First-principles data

formula  system  theory  remark  Fermi energy measured from the bottom of the conduction band [eV]
α-Ga2O3 (R-3c) doped with Ce on 3.12% of the Ga sites (1.3×10²¹ cm⁻³)  without spin-orbit coupling, periodic arrangement of neutral dopant atoms, undoped bulk r2SCAN cell dimensions  LAK on r²SCAN geometries  not checked against measurements; dopant states pin the Fermi level, so the carrier count is an estimate  0.259
MgZnO2 (Pmc2₁) containing 6.6×10²⁰ cm⁻³ Mo dopants on Zn sites (Mo occupancy of 3.12% of the Zn sites)  ordered alloy, periodic array of neutral dopants, at the undoped r2SCAN lattice, site symmetry 1, no spin-orbit coupling  LAK on r²SCAN geometries  not checked against measurements; another form is close in energy, and other methods may prefer it  0.685